Calculated properties

formula & symmetry & system & theory & remark & bulk modulus [GPa] \\
\hline
PdAu6Sn & I4/mmm & - & PET-OMat-S (machine-learned potential) & - & 125 \\
La4CuAg5 & Amm2 & - & r2SCAN & - & 52 \\
FeRuPd2 & P3m1 & - & SevenNet-l3i5 (machine-learned potential) & - & 167 \\
LaIr2Sn2 & I4/mmm & keeping the LaIr2Ga2 lattice & PBEsol & - & 263 \\
ordered Ti0.25Zr0.75Pt & Pmmm & - & EAM (force field) & - & 158 \\
HfNb3C3Si & R3m & - & MACE-MPA-0 (machine-learned potential) & - & 233 \\
Ta7Ge & Pm-3 & - & PET-OMat-S (machine-learned potential) & - & 183 \\
ordered Hf0.75Ti0.25RhAs & Pm & - & PET-OMat-S (machine-learned potential) & - & 179 \\
Sc4Pd3Zn & P4/mmm & - & MACE-MPA-0 (machine-learned potential) & - & 88 \\
ordered HfCuGe0.5Si0.5Sb & P-4m2 & - & HSE06 & - & 108 \\
Hf2PdSb3 & P-4m2 & - & r2SCAN & - & 111 \\
NbZrW2C4 & P2/m & - & PET-OMAD-S (machine-learned potential) & - & 293 \\
WNi3 & Pmmn & - & HSE03 & - & 270 \\
Rb2TlAuH6 & Fm-3m & - & PBEsol & - & 27 \\
ordered Hf0.5Zr0.5O2 & Cmmm & - & r2SCAN & - & 224 \\
Mn2Zr2CSi2 & I4/mmm & - & r2SCAN & doubtful & 134 \\